{"compound": "tetragonal Mo2MgCaO8", "space_group": "P422", "method": "HSE03", "remark": "doubtful", "hole mass (harmonic mean over directions) [m_e]": 1.748}